Simulation summary

When a surface Ni atom (bonded to 6 Si, and to Ru of the adsorbate; 1.5 Å below the adsorbate-free surface's top heavy atom) beside reacted RuO4 (split into O3Ru (on Ni and Si) and O (on Si)) on bare NiSi(010), in the setting Pnma, whose b is the shortest axis (coverage 0.89 per nm²) is calculated with PBEsol ΔSCF on r2SCAN+rVV10 geometries (remark: its lab check passed, but had no case like this; the thin slab distorts; the surface is metastable, as it has a lower form; other products may be lower), the Ni 2p3/2 relative binding energy (substrate line set to zero) is -0.25 eV.